the gas-phase dissociative ionization e⁻ + FeI2(CO) → FeI(CO)⁺ + I + 2 e⁻ by r²SCAN-D4//ωB97X-D3(BJ) (remark: not checked against measurements; includes a large, rough spin-orbit shift) -> thermodynamic threshold energy at 0 K 10.53 eV
gaseous MoO(NMe2), name: (dimethylamido)oxomolybdenum by ωB97M-V//ωB97X-D3(BJ) -> ground-state 2S + 1 value 4
gaseous MoF2Cl4⁺, doublet, cation of: tetrachlorodifluoromolybdenum by ωB97X-D3(BJ) -> lowest Hirshfeld spin population (N_α − N_β) on one Cl atom 0.00, highest Hirshfeld atomic spin density on any Cl atom 0.50
amorphous phase of In-Ga-Zn-O with 2:1:3 cation stoichiometry, O atom (bonded to 2 In and 2 Zn; 2.38 Å from the defect) at an O vacancy (charge 0; the missing O was bonded to 2 In and 2 Zn; nearest metals Zn at 1.6 Å, In at 1.7 Å, In at 2.4 Å, Zn at 2.4 Å and Zn at 3.7 Å) by r2SCAN (remark: such values missed their lab check; a learned potential made the glass) -> nuclear quadrupole coupling constant C_Q of ¹⁷O 2.52 MHz, quadrupolar asymmetry parameter η_Q 0.57
titanium trialuminide (Al₃Ti) (#139), Mg at the Al position, Al site (2b) in the TiAl3-type structure by PBEsol + defect scattering theory (remark: not checked against measurements) -> average residual resistivity per at.% over crystal directions, dilute limit 2.57 μΩ cm per at.%
H2 adsorbed on Ru(0001) precovered with 1.3 dmpd per nm², 1.59 nm² cell, dmpd: 2,4-dimethylpentadienyl by RPBE//rev-vdW-DF2 (remark: the same calculation in rev-vdW-DF2 missed its lab check on clean surfaces) -> energy of adsorption (negative = exothermic) -0.30 eV
the reaction SiF3* → SiF2* + F* on Si-terminated NbSi2(10-12) by harmonic transition-state theory on rev-vdW-DF2 (remark: this method missed its lab check on barriers) -> log10(k_1/s⁻¹), forward step, T = 200 °C 10.3, log10(k_1/s⁻¹), forward step, T = 300 °C 10.7, log10(k_1/s⁻¹), forward step, T = 400 °C 10.9, log10 of the reverse rate coefficient in s⁻¹ per surface site at 300 °C, for unit coverages of the reacting species 12.9
hydroxylated monoclinic HfO₂ (1̄11) facet with 2.3 terminal OH and 2.3 μ-OH groups per nm², Zr atom (in Cl3Zr; bonded to 3 Cl, and to 3 O of the surface) of the adsorbed product of the step O-H* + ZrCl4 → O-ZrCl3* + HCl, 0.76 nm⁻² coverage by HSE06 ΔSCF on r²SCAN+rVV10 geometries (remark: not checked against measurements; the product may have lower forms; less sure for a transition metal in a compound) -> shift in Zr 3d5/2 core ionisation energy relative to zirconium attached to 4 Cl in ZrCl₄ gas -2.08 eV
indium gallium zinc oxide (ZnInGaO₄) (#160), vanadium at the In position, ordered approximant, net defect charge +2 e, 1×10²⁶ defects/m³, e-ph scattering omitted by r²SCAN + T-matrix and Boltzmann transport (remark: this method missed its lab check on dopants that give free carriers; the change in the bonds probably reaches beyond the atoms calculated; the real, disordered material conducts heat much less well) -> mean phonon-defect scattering rate at 0.5 THz (mass perturbation only) 0.0047 ns⁻¹, mean phonon-defect scattering rate at 1 THz (mass perturbation only) 0.069 ns⁻¹, mean phonon-defect scattering rate at 1.5 THz (mass perturbation only) 0.36 ns⁻¹, mean phonon-defect scattering rate at 2 THz (mass perturbation only) 0.86 ns⁻¹, mean phonon-defect scattering rate at 3 THz (mass perturbation only) 11 ns⁻¹, mean phonon-defect scattering rate at 4 THz (mass perturbation only) 16 ns⁻¹
Si(111), with one H on each top Si atom, after adsorbing 10.4 H per nm², removal of one surface atom as SiH4(g), 1.15 nm² cell by r²SCAN+rVV10 (remark: not checked against measurements; a rebuilt layer, which a real surface needn't reach; an upper bound) -> removal energy at the easiest site found, with any ligands taken from the surface 4.05 eV
a bilayer of WSSe (Se-W-S from the bottom) on MoSSe (S-Mo-Se from the bottom) in AbA AcA stacking, sites lettered from the bottom, anions in capitals, strained to a common lattice by HSE06-D3(BJ) on r²SCAN+rVV10 geometries (remark: not checked against measurements; sensitive to the layer spacing, which this method didn't relax) -> ΔE_tot w.r.t. AbA BaB stacking 129.65 meV per unit cell
an adlayer of CN on Si-terminated PtSi(011) (axes b < a < c), 1.58 nm² cell by rev-vdW-DF2 (remark: not checked against measurements; the surface itself rearranges; at best metastable in rev-vdW-DF2; a forced packing, past saturation; may be far too high, as forms that rebuild the surface were set aside) -> mean energy of formation per adspecies at a surface density of 11.4 nm⁻², relative to CH₄(g), NH₃(g) and H₂(g) 3.29 eV
hafnon (hafnium silicate), B at the Si position complexed with an interstitial H atom, charge 0, C1 symmetry, local vibrational mode: the 3rd highest of 4 by HSE06 at r²SCAN's lattice (remark: its lab check passed, but had no case like this; may lie within the host's longitudinal optical band) -> harmonic frequency 1151 cm-1
amorphous phase of In-Ga-Zn-O with 5:1:6 cation stoichiometry, H atom (neighbours Zn at 1.77 Å (which has 3 O), Zn at 1.78 Å (5 O), Zn at 1.80 Å (5 O); nearest O at 2.40 and 2.46 Å) at interstitial H (charge 0; as H on metal; nearest metals Zn at 1.8 Å, Zn at 1.8 Å, Zn at 1.8 Å, In at 2.9 Å and Zn at 3.3 Å) by r2SCAN (remark: a learned potential made the glass; the structure isn't a minimum in HSE06; this form is never the stable one in HSE06) -> l = 0 component of the spin population in the atom's PAW augmentation sphere 0.108 electrons
Ce-doped polar orthorhombic HfO₂ (Pca2₁) with Ce on 12.5% of cation sites, film orientation (001), +2% biaxial strain, Hf₂₈Ce₄O₆₄ simulation cell, one quasi-random structure by r²SCAN+rVV10 -> average effective coordination number of Ce 6.7, average bond length of Ce 2.283 Å, average effective coordination number of Hf 6.6, average bond length of Hf 2.146 Å, average effective coordination number of O 3.3, average bond length of O 2.158 Å
gas-phase reaction GeH3Ph → GeH3 + Ph by r²SCAN-D4//PBE0-D3(BJ) (remark: not checked against measurements) -> enthalpy of bond dissociation at 298 K 335.1 kJ mol⁻¹
surface reaction C₂H₂(ads) → CHC(ads) + H(ads) on NiAl(110) (Al/Ni termination, Al precoverage 12.8 nm⁻²), 0.94 nm² surface supercell by harmonic transition-state theory on r²SCAN+rVV10//rev-vdW-DF2 (remark: the same calculation in rev-vdW-DF2 missed its lab check on clean surfaces' barriers; an adsorbed state may be short-lived; the barrier may be too high, as the path starts above the reactants' lowest state) -> log10 of the reverse rate coefficient in s⁻¹ per surface site at 300 °C, for unit coverages of the reacting species 7.6
Sn substitutional at the Hf site of freestanding single-layer 1T-HfS₂ by r²SCAN+rVV10 (remark: the carrier is lower when delocalised; such values missed their lab check) -> (2+/0) CTL above the VBM -0.72 eV, (2+/0) CTL below the CBM 2.35 eV, position of the +2/0 defect transition level relative to E_vac -7.43 eV
amorphous gallium zinc oxide with an atomic Ga:Zn ratio of 5:1, Ga atom (neighbours O at 1.86, 1.87 and 1.91 Å; H at 2.18 Å; nearest metal Ga at 3.07 Å; 1.7 Å from the defect) with the most spin in its sphere at an O vacancy holding one H (charge 0; as H on metal; the missing O was bonded to 3 Ga; nearest metals Ga at 1.7 Å, Ga at 1.8 Å, Ga at 2.0 Å, Ga at 3.2 Å and Ga at 3.5 Å) by HSE06 on r²SCAN geometries (remark: not checked against measurements; a learned potential made the glass; this method's Ga and In couplings were 30 to 70% too small in two measured radicals; the isotropic part lacks core polarization; this form is never the stable one in HSE06) -> a_iso for ⁶⁹Ga 2399 MHz, smallest-magnitude principal value of the ⁶⁹Ga hyperfine tensor 2341 MHz, gallium-69 principal hyperfine parameter A of intermediate magnitude 2341 MHz, ⁶⁹Ga hyperfine principal value (largest in magnitude) 2516 MHz
indium-doped SiGe (F-43m) with a dopant concentration of 8.7×10²⁰ atoms/cm³ (3.7% of the silicon replaced), non-SOC calculation, ordered alloy host at its undoped r2SCAN lattice constants, periodic neutral impurity array by r2SCAN (remark: not checked against measurements) -> Fermi level penetration into the valence band (rigid bands of the pure host, same hole density) 0.328 eV, Fermi-level DOS of the undoped crystal in the rigid-band approximation (RBA) at the same hole density p 4.3e+21 per eV per cm³
gas-phase reaction Ti(C5Me5)(OiPr)3 → Ti(C5Me5)(OiPr)2 + OiPr by r²SCAN-D4//PBE0-D3(BJ) (remark: not checked against measurements) -> enthalpy of bond dissociation at 298 K 376.5 kJ mol⁻¹
bare Ir(111), C atom (bonded to 3 H and C) of intact adsorbed EtOH, coverage 0.98 per nm² by r²SCAN+rVV10 -> distance from C to its nearest bonded H neighbour 1.09 Å, C-H bond length (max) 1.10 Å, interatomic distance between bonded C atoms 1.50 Å, height h above the top non-H atom of the adsorbate-free slab 3.4 Å
NH₂⁻ + CuCl fragmentation channel in DEA to gaseous CuCl(NH₂) by B2GP-PLYP-D3(BJ)//ωB97X-D3(BJ) (remark: not checked against measurements; the double hybrid and the other functionals disagree) -> thermodynamic threshold energy at 0 K 0.85 eV
amorphous In-Ga oxide (In:Ga = 2:1), Ga atom (bonded to 4 O at 1.81 to 1.91 Å) (the higher in coupling of 2 such), defect-free, quenched sample 1 by LAK on r²SCAN geometries (remark: such values missed their lab check; a learned potential made the glass) -> ⁷¹Ga quadrupole coupling constant (C_Q) 19.7 MHz
Al(CH₃CH(CH₂)CH₃)3I adsorbed on a (110)-oriented, aluminum-terminated Al₃Ta substrate by rev-vdW-DF2 -> q_Bader(ads) -0.87 e, ΔΦ upon adsorption (1 adsorbate per 1.86 nm²) 0.28 eV, harmonic ν_max of the adsorbate 3003 cm-1
TiF₃-OTi(OH)₃ cluster model of TiO₂ at the second transition state of Ti–O cleavage by HF(aq) with H₃O⁺(aq), 3 further explicit waters, etchant at 1 mol/L, its parts already together, a path on which the metal first binds the new group; at this point: Ti-O breaks by ωB97M-V/SMD//B3LYP-D4 -> Ti-O Wiberg bond order (bond to the leaving group) 0.06, intrinsic atomic orbital (IAO) charge on the Ti center 1.67 e, leaving-oxygen IAO charge -0.55 e
gas-phase reaction Ni(acac)2 → Ni(acac)(CH3) + CH3C(O)CHCO, acac: acetylacetonate by ωB97M-V//PBE0-D3(BJ) (remark: not checked against measurements; spin-contaminated; a ground state's spin is unsure) -> molar reaction enthalpy at 298 K 281.0 kJ mol⁻¹
a Si vacancy near the interface of SiO2 on Si0.75Ge0.25(001) strained to Si, 3.3 Å into the Si0.75Ge0.25 from interface 2, at a site bonded to 1 Ge + 3 Si, Fermi level at the VBM of Si0.75Ge0.25, against Si by r2SCAN (remark: one site in one model; the defect moves or rebonds away from this site; a lower state of another sort isn't counted; not converged with the cell's size; not checked against measurements) -> E_form(q = +2) 3.37 eV
2H-WSe2 (P63/mmc), Ba on W's site, with the pure elements as reservoirs by r²SCAN+rVV10 with HSE06 band edges (remark: not checked against measurements) -> energy of defect formation with the Fermi level at the gap centre 4.46 eV, q minimizing the formation energy E_f(q) at E_F = E_g/2 above the VBM -1 e
gaseous SnMe2(OMe), name: methoxodimethyltin by ωB97X-D3(BJ) -> net Hirshfeld charge on the Sn atom 0.45 e, minimum Hirshfeld partial charge on any one CH3 ligand -0.10 e, most positive Hirshfeld ligand charge q(CH3) -0.09 e, charge on the MeO ligand from Hirshfeld population analysis -0.26 e, unpaired spin population on tin from Hirshfeld analysis 0.66, Hirshfeld spin population per CH3 ligand 0.12
solid Ti2(OiPr)6Cl2, crystallizing as discrete molecules in P43212, with Z = 4 for the primitive cell by rev-vdW-DF2 (remark: this method missed its lab check on differences between like compounds; melting and decomposition are ignored; this method overstates metal-organics' vapor pressures, on average over tenfold; a very soft mode may overstate the entropy and pressure; this functional's sublimation energies depend on the pseudopotentials) -> log10(p_vap/Pa) at 0 °C -1.5, log10(p_vap/Pa) at 25 °C 0.3, log10(p_vap/Pa) at 50 °C 1.8, log10(p_vap/Pa) at 100 °C 4.1, sublimation temperature at 1 Torr vapor pressure 330 K
gaseous WOCl4(C2H4), name: tetrachloro(ethylene)oxotungsten by ωB97X-D3(BJ) -> θ_min(Cl–W–Cl) 88 degrees, largest ∠Cl–W–Cl 163 degrees, smallest Cl–W–O valence angle 98 degrees, maximum bond angle θ(Cl-W-O) 102 degrees